Computed values

Al(CH3)2F adsorbed on the Pt(111) surface was studied in rev-vdW-DF2 (remark: a bond is so stretched that an adsorbate may be little more than its pieces), where its shortest bond from adsorbate Al to surface Pt equals 2.36 Å, its shortest bond from adsorbate C to surface Pt equals 2.12 Å, its Al-C bond length within the adsorbate equals 2.55 Å and its Al-F bond length within the adsorbate equals 1.66 Å.